Calculated properties

transition-state theory on r²SCAN+rVV10 predicts that the reaction CoCp(CO)2 → Co(C5H5)(CO)* + CO* (CoCp(CO)2 = dicarbonyl(cyclopentadienyl)cobalt) at a full inhibitor layer of aniline (bound by aniline → C6H6N* + ½ H2; 1.9 per nm²), less one molecule per cell, on clean Ru(0001) surface (supercell area 1.57 nm², p_gas = 10 Pa) (remark: not checked against measurements; with estimated vibrations) has an Ea(from adsorbed state, 250 °C) in the Arrhenius rate law of 0.63 eV, a log₁₀ of the Arrhenius prefactor for the surface reaction starting from the adsorbed state, in s⁻¹, at 250 °C of 13.1, a common logarithm of the forward reaction rate coefficient (per second, from the adsorbed state) at 250 °C of 7.0, a common logarithm of the rate coefficient for the reverse process (per second) at 250 °C of 3.9 and a log10 of forward reaction events per site per second at 250 °C, disregarding the reverse reaction of 4.2.
transition-state theory on optB88-vdW//r²SCAN+rVV10 gives the reaction Ru(EtCp)* + H2 → RuH(EtCp)* + H* (with that H on an atom that held the fragment) on amorphous Si3N4 with 4.3 NH2 and 4.3 NH per nm², carrying the product of N-H* + Ru(EtCp)(dmpd) → N-Ru(EtCp)* + Hdmpd (supercell area 1.16 nm², p_gas = 10 Pa) (remark: not checked against measurements; a higher saddle may lie on the way; an unconfirmed saddle; from a constrained structure, not a true saddle; includes a rearrangement of the surface; its edge-sharing tetrahedra may be unusually reactive; one patch of a glass that a learned potential made; the precursor's own reaction is doubtful; the reference surface relaxed to a lower form; the slab has a lower form) an Ea(from adsorbed state, 250 °C) in the Arrhenius rate law of 0.98 eV, a common logarithm of the forward reaction rate coefficient (per second, from the adsorbed state) at 250 °C of 3.5 and a log10 of forward reaction events per site per second at 250 °C, disregarding the reverse reaction of -5.6.
transition-state theory on r²SCAN+rVV10 predicts that the reaction [C2H3O2]* + Mo(PhEt)2 → [C2H3O2]Mo(PhEt)* + PhEt (Mo(PhEt)2 = bis(ethylbenzene)molybdenum) at a full inhibitor layer of acetic acid (bound by AcOH + OH* → C2H3O2* + H2O; 5.4 per nm²), less one molecule per cell, on amorphous Al2O3 with 7.2 OH per nm² (1.11 nm² cell, gas at 10 Pa) (remark: not checked against measurements; a higher saddle may lie on the way; an unconfirmed saddle; one patch of a glass that a learned potential made; the reference layer relaxed to a lower form; the slab has a lower form; with estimated vibrations) has an Ea(from adsorbed state, 250 °C) in the Arrhenius rate law of 1.48 eV, a log₁₀ of the Arrhenius prefactor for the surface reaction starting from the adsorbed state, in s⁻¹, at 250 °C of 13.3, a common logarithm of the forward reaction rate coefficient (per second, from the adsorbed state) at 250 °C of -1.0 and a log10 of the reaction probability at 250 °C of -14.3.
transition-state theory on ωB97M-V//r²SCAN+rVV10 gives the reaction C3H9OSi* + H2O → C3H10OSi + OH* at a full inhibitor layer of (dimethylamino)trimethylsilane (bound by SiMe3(NMe2) + H* → SiC3H9* + C2H7N; 3.9 per nm²) on a-Ta₂O₅ (4.7 OH/nm²) (supercell area 1.27 nm², p_gas = 10 Pa) (remark: r2SCAN+rVV10 missed its lab check on layers' densities and losses; one patch of a glass that a learned potential made; the slab has a lower form) an Ea(from adsorbed state, 250 °C) in the Arrhenius rate law of 0.93 eV, a common logarithm of the forward reaction rate coefficient (per second, from the adsorbed state) at 250 °C of 4.4, a common logarithm of the rate coefficient for the reverse process (per second) at 250 °C of 7.5, an Arrhenius desorption energy E_des of the gaseous product, T = 250 °C of 1.04 eV, a log10 of the desorption rate constant of the gaseous product in s⁻¹ at 250 °C of 9.6 and a log10 of the reaction probability at 250 °C of -5.8.
transition-state theory on rev-vdW-DF2//r²SCAN+rVV10 predicts that the reaction RuO4 → Ru* + O* + O* + O* + O* on bare Mo(110) (1.12 nm² cell, gas at 10 Pa) (remark: this method missed its lab check on sticking probabilities) has an Ea(from adsorbed state, 250 °C) in the Arrhenius rate law of 2.63 eV, a common logarithm of the forward reaction rate coefficient (per second, from the adsorbed state) at 250 °C of -11.4, a common logarithm of the rate coefficient for the reverse process (per second) at 250 °C of -57.6 and a log10 of the reaction probability at 250 °C of 0.0.
transition-state theory on r²SCAN+rVV10 gives the reaction O-H* + Hf(NMe2)4 → O-Hf(NMe2)3* + HNMe2 (Hf(NMe2)4 = tetrakis(dimethylamido)hafnium) at a full inhibitor layer of trimethoxy(phenyl)silane (bound by SiPh(OMe)3 + H* → SiC8H11O2* + CH4O; 2.5 per nm²), less one molecule per cell, on amorphous HfO2 with 6.7 OH per nm² (1.19 nm² cell, gas at 10 Pa) (remark: not checked against measurements; a higher saddle may lie on the way; a surface atom is drawn up, over an unknown barrier; an unconfirmed saddle; one patch of a glass that a learned potential made; the reference layer relaxed to a lower form; with estimated vibrations) an Ea(from adsorbed state, 250 °C) in the Arrhenius rate law of 0.94 eV, a log₁₀ of the Arrhenius prefactor for the surface reaction starting from the adsorbed state, in s⁻¹, at 250 °C of 10.3, a common logarithm of the forward reaction rate coefficient (per second, from the adsorbed state) at 250 °C of 1.2, a common logarithm of the rate coefficient for the reverse process (per second) at 250 °C of 7.8 and a log10 of the reaction probability at 250 °C of -9.6.
transition-state theory on optB88-vdW//r²SCAN+rVV10 predicts that the reaction thiophene → C4H4S* (with its ring open) on TiN(100) (clean surface) (supercell area 1.16 nm², p_gas = 10 Pa) (remark: r2SCAN+rVV10 missed its lab check on sticking probabilities) has an Ea(from adsorbed state, 250 °C) in the Arrhenius rate law of 0.78 eV, a common logarithm of the forward reaction rate coefficient (per second, from the adsorbed state) at 250 °C of 6.2, a common logarithm of the rate coefficient for the reverse process (per second) at 250 °C of 8.5 and a log10 of forward reaction events per site per second at 250 °C, disregarding the reverse reaction of 2.2.
transition-state theory on r²SCAN+rVV10 predicts that the reaction HfCp(NMe2)3 → C11H22HfN3* + H* (by C-H scission; HfCp(NMe2)3 = (cyclopentadienyl)tris(dimethylamido)hafnium) at a full inhibitor layer of acetylacetone (enol) (bound by Hacac → C5H7O2* + ½ H2; 2.7 per nm²), less one molecule per cell, on bare W(110) (1.48 nm² cell, gas at 10 Pa) (remark: not checked against measurements; with estimated vibrations) has an Ea(from adsorbed state, 250 °C) in the Arrhenius rate law of 1.18 eV, a log₁₀ of the Arrhenius prefactor for the surface reaction starting from the adsorbed state, in s⁻¹, at 250 °C of 13.1, a common logarithm of the forward reaction rate coefficient (per second, from the adsorbed state) at 250 °C of 1.7, a common logarithm of the rate coefficient for the reverse process (per second) at 250 °C of 2.1 and a log10 of the reaction probability at 250 °C of -0.4.
transition-state theory on r²SCAN+rVV10 predicts that the reaction OctPO3H2 → C8H18O3P* + H* (by O-H scission, opening one of the surface's Si-O bonds; OctPO3H2 = octylphosphonic acid) on a-SiO₂ (4.1 OH/nm²) (supercell area 2.90 nm², p_gas = 10 Pa) (remark: this method missed its lab check on sticking probabilities; a lower path may exist; one patch of a glass that a learned potential made; the slab has a lower form) has an Ea(from adsorbed state, 250 °C) in the Arrhenius rate law of 0.58 eV, a log₁₀ of the Arrhenius prefactor for the surface reaction starting from the adsorbed state, in s⁻¹, at 250 °C of 12.0, a common logarithm of the forward reaction rate coefficient (per second, from the adsorbed state) at 250 °C of 6.4, a common logarithm of the rate coefficient for the reverse process (per second) at 250 °C of 5.4 and a log10 of forward reaction events per site per second at 250 °C, disregarding the reverse reaction of 4.2.
transition-state theory on HSE06-D3(BJ)//r²SCAN+rVV10 gives the reaction Si-H* + SiH2I2 → Si-I* + SiH3I on Si(100) (2×1) reconstructed surface with every dimer atom capped by one H (supercell area 1.18 nm², p_gas = 10 Pa) (remark: r2SCAN+rVV10 missed its lab check on sticking probabilities) an Ea(from adsorbed state, 250 °C) in the Arrhenius rate law of 1.34 eV, a common logarithm of the forward reaction rate coefficient (per second, from the adsorbed state) at 250 °C of 0.2, a common logarithm of the rate coefficient for the reverse process (per second) at 250 °C of -1.9 and a log10 of the reaction probability at 250 °C of -11.8.
transition-state theory on optB88-vdW//r²SCAN+rVV10 predicts that the reaction C4H9S* + H2O → BuSH + OH* at a full inhibitor layer of butanethiol (bound by BuSH + OH* → C4H9S* + H2O; 2.7 per nm²) on a-TiO₂ (4.1 OH/nm²) (supercell area 1.46 nm², p_gas = 10 Pa) (remark: r2SCAN+rVV10 missed its lab check on layers' densities and losses; one patch of a glass that a learned potential made) has an Ea(from adsorbed state, 250 °C) in the Arrhenius rate law of 0.49 eV, a common logarithm of the forward reaction rate coefficient (per second, from the adsorbed state) at 250 °C of 7.8, a common logarithm of the rate coefficient for the reverse process (per second) at 250 °C of 6.4, an Arrhenius desorption energy E_des of the gaseous product, T = 250 °C of 1.03 eV, a log10 of the desorption rate constant of the gaseous product in s⁻¹ at 250 °C of 7.3 and a log10 of the reaction probability at 250 °C of -1.8.
transition-state theory on r²SCAN+rVV10 gives the reaction O-H* + Hf(OiPr)4 → O-Hf(OiPr)3* + iPrOH (Hf(OiPr)4 = tetraisopropoxohafnium) on Cu2O(100) with 5.6 bridging OH per nm² (a model of copper's native oxide) (1.43 nm² cell, gas at 10 Pa) (remark: this method missed its lab check on sticking probabilities; crowded by its periodic images; includes a rearrangement of the surface) an Ea(from adsorbed state, 250 °C) in the Arrhenius rate law of 0.23 eV, a log₁₀ of the Arrhenius prefactor for the surface reaction starting from the adsorbed state, in s⁻¹, at 250 °C of 14.2 and a common logarithm of the forward reaction rate coefficient (per second, from the adsorbed state) at 250 °C of 12.0.
transition-state theory on r²SCAN+rVV10 gives the reaction O-H* + Ru(tmm)(CO)3 → O-Ru(CO)3(tmm·H)* (Ru(tmm)(CO)3 = tricarbonyl(trimethylenemethane)ruthenium) on a-InGaZnO₄ (6.9 OH/nm²) (supercell area 1.16 nm², p_gas = 10 Pa) (remark: this method missed its lab check on sticking probabilities; a lower path may exist; one patch of a glass that a learned potential made; the saddle may be that of another motion; the slab has a lower form) an Ea(from adsorbed state, 250 °C) in the Arrhenius rate law of 1.09 eV, a log₁₀ of the Arrhenius prefactor for the surface reaction starting from the adsorbed state, in s⁻¹, at 250 °C of 12.4, a common logarithm of the forward reaction rate coefficient (per second, from the adsorbed state) at 250 °C of 2.0, a common logarithm of the rate coefficient for the reverse process (per second) at 250 °C of 3.0 and a log10 of forward reaction events per site per second at 250 °C, disregarding the reverse reaction of -4.2.
transition-state theory on r²SCAN+rVV10 predicts that the reaction RuCp2 → C10H9Ru* + H* (by C-H scission; RuCp2 = bis(cyclopentadienyl)ruthenium) at a full inhibitor layer of butylphosphonic acid (bound by BuPO3H2 → PC4H10O3* + ½ H2; 5.4 per nm²) on clean Cu(111) surface (supercell area 1.48 nm², p_gas = 10 Pa) (remark: not checked against measurements; a surface atom is drawn up, over an unknown barrier; an inhibitor lifts off the surface, over an unknown barrier; from a constrained structure, not a true saddle; includes a rearrangement of the surface; the inhibitors move aside, over an unknown barrier; with estimated vibrations) has an Ea(from adsorbed state, 250 °C) in the Arrhenius rate law of 4.23 eV, a log₁₀ of the Arrhenius prefactor for the surface reaction starting from the adsorbed state, in s⁻¹, at 250 °C of 12.7, a common logarithm of the forward reaction rate coefficient (per second, from the adsorbed state) at 250 °C of -28.0 and a log10 of the reaction probability at 250 °C of -41.1.
transition-state theory on rev-vdW-DF2//r²SCAN+rVV10 gives the reaction OH* + aniline → NHPh* + H2O on hydroxylated ZrO₂(-111) in the monoclinic phase, with 4.5 bridging OH/nm² (supercell area 1.33 nm², p_gas = 10 Pa) (remark: this method missed its lab check on sticking probabilities; includes a rearrangement of the surface) an Ea(from adsorbed state, 250 °C) in the Arrhenius rate law of 0.37 eV and a common logarithm of the forward reaction rate coefficient (per second, from the adsorbed state) at 250 °C of 8.8.